First-principles data

Formula  System  Theory  Remark  Result
α-In2Se3-structured In2S3 bilayer, face to face through the fourfold sides, AcBbA BcCaB → AcBbA CaAbC sliding  biaxially strained by +2%, stacking written from the bottom layer up, anion sites capitalized  optB86b-vdW  not checked against measurements; a layer's own planes slip at some shifts, so it may keep its form only by symmetry  strained lattice constant a (fixed at the isolated layer's value at this strain) 3.960 Å; change in the electrostatic potential rise from the vacuum below to the vacuum above -57.4 mV; out-of-plane 2D switchable polarisation (magnitude of ΔPz/2) 0.254 pC/m; max. interlayer shear stress 389 MPa
6-layer MoS2 (stacking AbA, CaC, AbA, BcB, CaC, AbA)  stacking sequence read from the bottom up, capital letters denote anions  rev-vdW-DF2  not checked against measurements  lattice constant (fixed at the monolayer value) 3.163 Å; electrostatic potential difference (vacuum above minus vacuum below) -190.1 mV; 2D sheet polarization normal to the plane (positive toward the top) -1.683 pC/m
an α-In2Se3-type monolayer of AlInSe2Te (Se-Al-Te-In-Se from the bottom)  relaxed from a polar start, fourfold metal below and sixfold above  r2SCAN+rVV10  another form is lower than the polar one  a-axis lattice constant 3.991 Å
monolayer of Ga2SeTe2 adopting the α-In2Se3 structure, layer sequence Te–Ga–Se–Ga–Te from top to bottom  polar starting point (bottom metal in tetrahedra, top metal in octahedra), relaxed  PBEsol  not checked against measurements; another form is lower than the polar one  a-axis lattice constant 4.014 Å; geometric thickness (between the outermost planes of atomic centers) 6.53 Å; middle anion height relative to the mean metal height, up positive 0.411 Å; 2D sheet polarization normal to the plane (positive toward the top) -7.86 pC/m; electric potential of the vacuum above relative to the vacuum below -0.888 V
1L Ga2S2Se (α-In2Se3 prototype, bottom→top S-Ga-S-Ga-Se)  polar starting point (bottom metal in tetrahedra, top metal in octahedra), relaxed  r²SCAN  not checked against measurements  a-axis lattice constant 3.676 Å; geometric thickness (between the outermost planes of atomic centers) 5.99 Å; middle anion height relative to the mean metal height, up positive 0.337 Å; 2D sheet polarization normal to the plane (positive toward the top) -11.21 pC/m; electric potential of the vacuum above relative to the vacuum below -1.266 V
SnSSe (Se-Sn-S from the bottom) on SnS2 bilayer sliding from AbC AbC to AbC BcA stacking  stacking written from the bottom layer up, anion sites capitalized, lattice mismatch fully accommodated by strain  rev-vdW-DF2  not checked against measurements  a-axis lattice constant 3.715 Å; change in the electrostatic potential rise from the vacuum below to the vacuum above -79.6 mV; out-of-plane 2D switchable polarisation (magnitude of ΔPz/2) 0.352 pC/m
6-layer stack of BN in Ab Bc Ab Ca Bc Ca stacking  stacking sequence read from the bottom up, capital letters denote anions  rev-vdW-DF2  not checked against measurements  lattice constant (fixed at the monolayer value) 2.509 Å; electrostatic potential difference (vacuum above minus vacuum below) -149.9 mV; 2D sheet polarization normal to the plane (positive toward the top) -1.327 pC/m
a bilayer of SnSSe (Se-Sn-S from the bottom) on ZrSe2 sliding from AbC AcB to AbC BaC stacking  sites lettered from the bottom, anions in capitals, strained to a common lattice  rev-vdW-DF2  not checked against measurements  a-axis lattice constant 3.763 Å; change in the electrostatic potential rise from the vacuum below to the vacuum above -138.8 mV; out-of-plane 2D switchable polarisation (magnitude of ΔPz/2) 0.614 pC/m
α-In2Se3-prototype Al2Se3 bilayer (top layer fourfold side up, bottom layer fourfold side down) sliding from AbBcA BaCcB to AbBcA CbAaC  stacking sequence read from the bottom up, capital letters denote anions  rev-vdW-DF2  not checked against measurements  lattice constant (fixed at the monolayer value) 3.765 Å; change in the electrostatic potential rise from the vacuum below to the vacuum above -52.7 mV; out-of-plane 2D switchable polarisation (magnitude of ΔPz/2) 0.233 pC/m; single-layer 2D elastic constant C11 98.8 N/m; single-layer 2D elastic constant C12 30.3 N/m